Simulation summary

With GFN1-xTB (tight binding), we obtain for Ga2PAs in Cm (-0.8% uniaxial strain along [001]) a total energy per atom referenced to zero strain of 0.345 meV atom⁻¹ and a uniaxial stress σ (positive in tension) of -0.593 GPa.